| Crystal | Space group | Functional | Remark | Result | experimental value |
|---|---|---|---|---|---|
| LiAg7 | Fm-3m | r²SCAN | - | isotropic Poisson ratio (VRH) 0.339; polycrystalline P-wave velocity 3.825 km/s; transverse acoustic velocity v_T in polycrystalline form 1.890 km/s; Debye temperature derived from elastic moduli 245.5 K | - |
| cobalt | Fm-3m, #225 | PBE | doubtful | isotropic Poisson ratio (VRH) 0.295; polycrystalline P-wave velocity 6.231 km/s | Poisson's ratio = 0.337 (β (fcc), 298 K); Co (P63/mmc): longitudinal speed of sound = 5.732 km/s |